Calculated properties

| Formula | Space group | Functional | Result |
|---|---|---|---|
| Cr2RhIr | Cmmm | r²SCAN | ΔEf -0.20 eV per atom |
| Nd2ThS5 | Pnma | r²SCAN | minimum Th–S interatomic distance 2.73 Å; minimum Nd–S interatomic distance 2.88 Å |